As1 Cr1 Mn1 in P4/nmm by PET-OMat-S (machine-learned potential) => atomic volume 14.4 Å³/atom